DFT results

1. Zr2WSi2 [P4/mbm]: GGA-PBEsol lowest ω_opt(Γ) (< 0 if imaginary) 97.70 cm^-1, basal-plane ρ_e-ph at room temperature 34.97 uOhm cm, phonon-induced electrical resistivity in the c direction at room temperature 37.19 uOhm cm, electron-phonon coupling strength λ 0.209, electronic mean free path ℓ at room temperature 9.845 nm
2. CoNiAgIr [Pmm2], -1% uniaxial strain along [010]: LDA DOS within ~0.2 eV of E_F 1.480 states/eV per atom, mean Fermi velocity ⟨v_F⟩ 1.914 10⁵ m/s, spin polarization near the Fermi level -36.80 %, maximum atom-resolved spin moment 1.547 Bohr magnetons